Computed values

HSE06 gives HgAgCuSiSe₂Te₂ in Aem2, No. 39 (remark: doubtful: it includes the strain energy of another functional's geometry) a Cu₂HgSiSe₂Te₂–Ag₂HgSiSe₂Te₂ mixing energy (Aem2 endmembers as reference) of -10.28 meV atom⁻¹.